Simulation summary

[r²SCAN] AgCu3SO (R3m, no. 160): ΔE_f = -0.31 eV atom⁻¹
[GGA-PBE] WNbTe2S2, 2D sheet (remark: doubtful: it includes the strain energy of another functional's geometry): ΔE_f = -0.58 eV atom⁻¹
[RPBE] NiO (P42/mmc): ΔE_f = -0.70 eV atom⁻¹ [expt.: NiO (Fm-3m): formation enthalpy = -1.247 eV/atom (298 K, composition NiO1.005)]
[optB88-vdW] 6R-TaS2 (R3m), sheet, 1 layer (remark: doubtful: it includes the strain energy of another functional's geometry): ΔE_f = -1.19 eV atom⁻¹